DFT results

crystal	symmetry	system	theory	DOS within ~0.4 eV of E_F [states/eV per atom]
Ti2Pd9Ge	P4/mmm	V(Ge) (q = 0) center, 48-atom supercell	r2SCAN+D3(BJ)	0.424
Ni4CuSe8	F-43m	-	HSE12	0.363